{"formula": "Cd2SeTe", "sg": "P3m1", "case": "(11-20) surface, 4.5 Å film", "xc": "HSE06@PBE", "calculated smallest direct gap [eV]": 2.858}
{"formula": "BaSnF4", "sg": "P4/nmm", "xc": "PBE+D3(BJ)", "calculated smallest direct gap [eV]": 3.591}
{"formula": "PtSnZr2S8", "sg": "C2/m, no. 12", "xc": "PBE0@PBE", "calculated smallest direct gap [eV]": 2.422}
{"formula": "cubic cesium zirconium iodide(111)", "case": "6.7 Å film", "xc": "TPSS", "calculated smallest direct gap [eV]": 2.133}